{"compound": "Co2(TeO3)Cl2", "space_group": "P2_1/m, #11", "method": "r2SCAN+rVV10", "energy of formation [eV/atom]": -1.1}
{"compound": "RbSnI3", "space_group": "Pnma", "method": "r2SCAN", "energy of formation [eV/atom]": -1.0}